Calculated properties

MgIn5Se8 in I-4m2, neutral Se_i center, 28-atom supercell by DFT-r2SCAN -> mean density of states in a window of roughly ±0.4 eV centred on E_F 0.082 states/eV per atom
chalcopyrite magnesium germanium phosphide by CAM-B3LYP -> calculated maximum bandgap in the neighbourhood of the Fermi energy 4.783 eV, calculated E_LUMO − E_HOMO 4.783 eV; vs experiment: MgGeP2 (sphalerite, F-43m): band gap = 2.0 eV
double perovskite calcium magnesium tungstate, (010) face, 11.1-Å-thick slab by DFT-HSE06 -> ionisation energy 6.53 eV
Rh3NiGa2 in P-3m1, (11-20) face, 6.3-Å-thick slab by r2SCAN+rVV10 -> calculated band gap 0.00 eV
Pt3Ag5 in R-3m, neutral V_Ag center (site 3 of 3), 32-atom supercell, Pt-rich conditions by DFT-HSE06 (remark: doubtful: it includes the strain energy of another functional's geometry) -> energy of formation 0.64 eV
Ga3Al2BAs6 in P1, Zn substituting for Al (site 1 of 2), 1 in 4 by DFT-r2SCAN -> lattice constant a 3.885 Å, unit-cell edge length b 6.766 Å, lattice parameter c 10.38 Å, ⟨d_NN⟩ (dopant site, 4-fold coordination) 2.428 Å, relative change in volume per atom -0.541 %
HfZrB4 in P6/mmm by DFT-PBEsol -> lowest Γ-point phonon frequency excluding acoustic modes (imaginary reported as negative) 186.6 cm-1
V3Mo in Cmcm by rev-vdW-DF2 -> mean density of states in a window of roughly ±0.2 eV centred on E_F 1.342 states/eV per atom